When CaAlO(BO3) [P63] is calculated with HSE, the calculated band gap is 6.05 eV. We ran HSE on AlAsO4 [P-1] and found that its calculated band gap is 4.46 eV. When Al32O47 [C2] is calculated with r²SCAN, the calculated band gap is 4.27 eV. We ran r²SCAN on Tm2GaAs2 [P4/nmm] (remark: 4f levels left out) and found that its calculated band gap is 0.00 eV.